With r2SCAN, we obtain for intermetallic Ti₂MoFe₆ in P6₃/mmc, hexagonal a shear modulus G of 96 GPa and a Young's modulus (Y) of 242 GPa.
Calculations on intermetallic Mn₂Ir in Cmmm, orthorhombic with r2SCAN yield a shear modulus G of 110 GPa and a Young's modulus (Y) of 271 GPa.
Calculations on MgZn₂Se₃ (magnesium zinc selenide) in Imm2, orthorhombic with r2SCAN yield a shear modulus G of 24 GPa and a Young's modulus (Y) of 65 GPa.
Calculations on Mg2MnVO4 in R-3m with r2SCAN+U yield a shear modulus G of 106 GPa and a Young's modulus (Y) of 263 GPa.
With r2SCAN+rVV10, we obtain for As₂Se₂S in C2/m, monoclinic a shear modulus G of 20 GPa and a Young's modulus (Y) of 47 GPa.
Calculations on TiReO₄ (titanium rhenium oxide) in I4₁md, tetragonal with r2SCAN+U yield a shear modulus G of 94 GPa and a Young's modulus (Y) of 252 GPa.
Calculations on CaTi2CN2 in P-3m1 with r2SCAN yield a shear modulus G of 161 GPa and a Young's modulus (Y) of 385 GPa.
With r2SCAN+U, we obtain for NiMo₂O₆ (nickel molybdenum oxide) in Pbcn, orthorhombic a shear modulus G of 81 GPa and a Young's modulus (Y) of 213 GPa.
With r2SCAN, we obtain for Sr₈Ni₄O₁₅ (strontium nickel oxide) in C2/m, monoclinic a shear modulus G of 67 GPa and a Young's modulus (Y) of 169 GPa.
With r2SCAN+rVV10, we obtain for Sc₂SeS₂ in Fddd, orthorhombic a shear modulus G of 41 GPa and a Young's modulus (Y) of 100 GPa.
Calculations on intermetallic V₄Pd₅Cu in P4/m, tetragonal with r2SCAN yield a shear modulus G of 71 GPa and a Young's modulus (Y) of 186 GPa.
Calculations on AlV₈N₉ (aluminum vanadium nitride) in R3̄m, rhombohedral with r2SCAN yield a shear modulus G of 277.4 GPa and a Young's modulus (Y) of 657 GPa.
With r2SCAN+U, we obtain for ZnMnO₂ (zinc manganese oxide) in Pna2₁, orthorhombic a shear modulus G of 32 GPa and a Young's modulus (Y) of 89 GPa.
With r2SCAN, we obtain for ScGaAl₂O₆ (scandium gallium aluminum oxide) in Cm, monoclinic a shear modulus G of 86 GPa and a Young's modulus (Y) of 223 GPa.
Calculations on ordered FeGe₀.₂Si₀.₈ in P3̄m1, trigonal with r2SCAN yield a shear modulus G of 112 GPa and a Young's modulus (Y) of 282 GPa.
With r2SCAN+U, we obtain for ScMn₂LiRb₃F₁₁ in C2/m, monoclinic a shear modulus G of 24 GPa and a Young's modulus (Y) of 62 GPa.
With PBEsol, we obtain for Nb4Fe2Ge in Cmmm a shear modulus G of 104 GPa and a Young's modulus (Y) of 267 GPa.
With PBEsol, we obtain for intermetallic Zr₂Nb₄Mn₇ in R3̄m, rhombohedral a shear modulus G of 58 GPa and a Young's modulus (Y) of 159 GPa.
Calculations on TiNb₂O₃ (titanium niobium oxide) in P4/mmm, tetragonal with r2SCAN yield a shear modulus G of 149 GPa and a Young's modulus (Y) of 372 GPa.
Calculations on Mn₆AlVO₁₆ (manganese aluminum vanadium oxide) in Fmmm, orthorhombic with r2SCAN+U yield a shear modulus G of 124 GPa and a Young's modulus (Y) of 320 GPa.
With r2SCAN, we obtain for B27-TiB a shear modulus G of 202 GPa and a Young's modulus (Y) of 462 GPa. Measurements on it find a Young's modulus of 371 GPa.
Calculations on Zr₇B₈N₃ in P3̄m1, trigonal with r2SCAN yield a shear modulus G of 207.4 GPa and a Young's modulus (Y) of 487 GPa.
Calculations on Mg3Ti2O6 in C2/m with r2SCAN+U yield a shear modulus G of 114 GPa and a Young's modulus (Y) of 280 GPa.
With r2SCAN, we obtain for HfRhAs (hafnium rhodium arsenide) in Pnma, orthorhombic a shear modulus G of 85 GPa and a Young's modulus (Y) of 224 GPa.
Calculations on TlAgHgTe₂ (thallium silver mercury telluride) in Pmc2₁, orthorhombic with r2SCAN+rVV10 yield a shear modulus G of 11 GPa and a Young's modulus (Y) of 31 GPa.
With r2SCAN, we obtain for AuZn in P213 a shear modulus G of 24 GPa and a Young's modulus (Y) of 67 GPa.
With r2SCAN, we obtain for K₂LiCrH₆ (potassium lithium chromium hydride) in P3̄m1, trigonal a shear modulus G of 10 GPa and a Young's modulus (Y) of 26 GPa.
With r2SCAN, we obtain for intermetallic Mo₃Mn in P4/mmm, tetragonal a shear modulus G of 84 GPa and a Young's modulus (Y) of 219 GPa.
With r2SCAN, we obtain for CaAgSF in P4/nmm a shear modulus G of 33 GPa and a Young's modulus (Y) of 86 GPa.
With r2SCAN, we obtain for Y6Co3Ni in Pmn21 a shear modulus G of 19 GPa and a Young's modulus (Y) of 51 GPa.
Calculations on MoRuScCaBa₄O₁₂ in Pmmn, orthorhombic with r2SCAN+U+rVV10 yield a shear modulus G of 85 GPa and a Young's modulus (Y) of 213 GPa.
Calculations on La2MnN2 in I4/mmm with r2SCAN yield a shear modulus G of 66 GPa and a Young's modulus (Y) of 163 GPa.